Calculated properties

## Al8C3Ge3 in C2/m
PBEsol results
E<sub>f</sub>: 0.18 eV/atom

## Ge<sub>2</sub>SnTiO<sub>6</sub> in #38
PBE results
E<sub>f</sub>: -1.71 eV/atom

## ordered Ge<sub>1.25</sub>Si<sub>0.75</sub>C in #6
revTPSS results
remark: doubtful: it includes the strain energy of another functional's geometry
E<sub>f</sub>: 0.41 eV/atom

## Zn<sub>3</sub>GeO<sub>4</sub> in #160
rVV10 results
E<sub>f</sub>: -1.39 eV/atom

## TiV<sub>2</sub>NbO<sub>8</sub> in #35
PBE results
remark: doubtful: it includes the strain energy of another functional's geometry
E<sub>f</sub>: -2.74 eV/atom

## PtNi2GaAl2 in Cmmm
PET-OMat-S (machine-learned potential) results
E<sub>f</sub>: -0.60 eV/atom

## ordered W<sub>0.5</sub>Mo<sub>0.5</sub>S<sub>2</sub>, two-dimensional structure
PBE results
E<sub>f</sub>: -0.93 eV/atom

## CrAs (chromium monoarsenide) in #194
MACE-MPA-0 (machine-learned potential) results
E<sub>f</sub>: -0.18 eV/atom

## ordered Ga<sub>0.2</sub>Al<sub>0.8</sub>P in #8
PBEsol results
E<sub>f</sub>: -0.54 eV/atom

## Mo<sub>5</sub>Ag in #10
MACE-MPA-0 (machine-learned potential) results
E<sub>f</sub>: 0.25 eV/atom

## GeS (germanium(II) sulfide) in #63
r2SCAN+rVV10 results
remark: doubtful: it includes the strain energy of another functional's geometry
E<sub>f</sub>: -0.26 eV/atom
experiment: GeS (Pnma): formation enthalpy = -69 kJ/mol (298 K)

## PdNiSi<sub>2</sub> in #31
LDA results
remark: doubtful: it includes the strain energy of another functional's geometry
E<sub>f</sub>: -0.56 eV/atom